| formula | system | theory | quadrupolar coupling constant C_Q of ¹¹⁵In [MHz] | site spin magnetisation (Voronoi-cell integration) [electrons] |
|---|---|---|---|---|
| c-In2O3 | pair made of molybdenum at the indium position and fluorine in an interstitial position, charge +1, spin 1/2, on the In site with 6 O at a mean 2.19 Å, about C1 symmetry, nucleus: In with 6 O at 2.13 to 2.22 Å, 3.42 Å from the atom with the most spin | r2SCAN on HSE06 geometries | 181 | 0.007 |